Computed values

When orthorhombic ZnPI [Cmcm] is calculated with r2SCAN+D3(BJ), the atomic volume is 26.8 A^3/atom.
We ran PBEsol on tetragonal WNbTi2N2 [P4mm] and found that its atomic volume is 12.1 A^3/atom.